Calculated properties

Calculations on TiNbSb in Pnma with r2SCAN yield an E_f of -0.4 eV/atom.
Calculations on TiIrSe4 in C2/m with r2SCAN+rVV10 yield an elastic constant C44 of 12.8 GPa, an elastic constant C55 of 16.3 GPa, an elastic constant C66 of 19.4 GPa, an elastic constant C15 of -5.0 GPa, an elastic constant C25 of -2.0 GPa and an elastic constant C35 of -21.2 GPa.